Simulation summary

With PBEsol+D3(BJ), we obtain for a 2D sheet of rhombohedral Li₂SeI₆ [R3̄] (layer number N = 1) a theoretical E_gap of 1.75 eV. With hybrid DFT (HSE06), we obtain for tetragonal MgHf₂Ni₂ (100) [P4/mbm] (7.2 Å thin film) a theoretical E_gap of 0.00 eV. With hybrid DFT (HSE06), we obtain for monoclinic Ca₃Ag₂F₈ (100) [P2/m] (13.3 Å thin film) (remark: doubtful: the cell may not be fully relaxed) a theoretical E_gap of 3.76 eV. Calculations on rhombohedral In₂CoNiSb₂ (112̄0) [R3m] (8.7 Å thin film) with HSE12 yield a theoretical E_gap of 0.00 eV.